single gas-phase pair of neutral Ni and Hf atoms, lowest-lying state found, measured from the free-atom dissociation limit / scalar-relativistic CCSD(T) (remark: not checked against measurements; less sure, as one determinant describes the pair poorly) / pair interaction energy at an interatomic distance of 0.9 Å 219.2 eV
O-covered Ir(111) (0.25 ML, fcc sites, 2×2), N atom (bonded to 2 C and Sn; one of 2 alike) of intact adsorbed Sn(NMe2)4, adsorption density 0.98 nm⁻² / RPBE ΔSCF on r²SCAN+rVV10 geometries (remark: its lab check passed, but had no case like this; partly dissociated, with a bond stretched by over 18%) / N 1s XPS peak position on a Fermi-referenced binding-energy scale calibrated with one measured line 397.33 eV
gaseous SiHF⁻, doublet, anion of: fluorosilylene / ωB97X-D3(BJ) / Hirshfeld atomic charge of Si -0.49 e / Hirshfeld atomic charge of H -0.19 e / Hirshfeld atomic charge of F -0.32 e / Hirshfeld spin on Si 0.90 / Hirshfeld spin on H 0.04 / Hirshfeld spin on F 0.06
OH⁻-induced Si–Si bond breaking in SiH(OSiH$_{3}$)$_{2}$–SiH$_{3}$ in water (cluster model for native silicon oxide), plus 3 explicit H2O, etchant conc. 1 M, proceeding associatively / PBE0-D3(BJ)/SMD//B3LYP-D4 (remark: this method missed its lab check; the change with temperature is unreliable; rough, as its top isn't a saddle) / log10 of the reaction rate per bond in 1/s from the Eyring equation at 80 °C with 1 M etchant 5.1
amorphous InGaZnO$_{4}$ generated with a cooling rate of 3 K/ps, O atom (neighbours Ga at 1.83 Å (which has 4 O), In at 2.05 Å (5 O), In at 2.23 Å (6 O)), quenched sample no. 5, free of defects / HSE06 ΔSCF on r²SCAN geometries (remark: not checked against measurements; a learned potential made the glass) / O 1s XPS binding energy shift vs. the mean over O atoms in the defect-free film -0.33 eV
W(110) (clean surface), SiH3(NSi2H6) adsorbed, 1.13 nm² supercell / transition-state theory on r²SCAN+rVV10 / Arrhenius parameter E$_{a}$ of molecular desorption at 250 °C 7.04 eV / log10 of the attempt frequency for molecular desorption in s⁻¹ at 250 °C 21.5 / log10 of the molecular desorption rate constant in s⁻¹ at 150 °C -62.4 / log10 of the molecular desorption rate constant in s⁻¹ at 250 °C -46.3 / log10 of the molecular desorption rate constant in s⁻¹ at 350 °C -35.5 / log10 of the molecular desorption rate constant in s⁻¹ at 450 °C -27.6
amorphous phase of In-Ga-Zn-O with 1:3:6 cation stoichiometry, O atom (bonded to 1 In and 2 Zn; 3.89 Å from the defect) at an O vacancy holding one H (charge -1; as H on metal; the missing O was bonded to 1 Ga and 3 Zn; nearest metals Ga at 1.7 Å, Zn at 2.0 Å, Zn at 2.7 Å, Zn at 3.1 Å and Zn at 3.2 Å) / LAK on r²SCAN geometries (remark: such values missed their lab check; a learned potential made the glass; it may ionize in a larger cell; metals trap two of the electrons, and in HSE06 such forms are almost never as stable as charge +1) / ¹⁷O C_Q 4.26 MHz
gas-phase electron-impact dissociative ionization Co(SiH$_{3}$)(CO)$_{3}$ + e⁻ → CO⁺ + Co(SiH$_{3}$)(CO)$_{2}$ + 2e⁻ / ωB97M-V//ωB97X-D3(BJ) (remark: not checked against measurements; the double hybrid and the other functionals disagree; a ground state's spin is unsure) / thermochemical threshold E$_{th}$(0 K) 15.35 eV